At the r2SCAN+rVV10 level, a surface Ru atom (bonded to H and 9 Ru; level with the adsorbate-free surface's top heavy atom; one of 2 alike) beside the adsorbed product of the step C5H5* → C5H4* + H* (earlier: Cp is adsorbed alone) on clean (0001) surface of ruthenium (areal coverage of 0.99 per square nanometer) (remark: the product may have lower forms) shows a bond length Ru-H of 1.93 Å, a shortest bond length Ru-Ru of 2.59 Å and a longest bond length Ru-Ru of 2.73 Å.